Calculated properties

Formula, Space group, Method, Result
Ho3Cu3Sb4, No. 220, r²SCAN, square root of the per-axis mean-square displacement (MSD) of Ho at 298 K 0.088 Å; square root of the per-axis mean-square displacement (MSD) of Cu at 298 K 0.087 Å; square root of the per-axis mean-square displacement (MSD) of Sb at 298 K 0.075 Å
CaMn2Bi2, No. 164, r2SCAN+rVV10, square root of the per-axis mean-square displacement (MSD) of Ca at 298 K 0.122 Å; square root of the per-axis mean-square displacement (MSD) of Mn at 298 K 0.121 Å; square root of the per-axis mean-square displacement (MSD) of Bi at 298 K 0.111 Å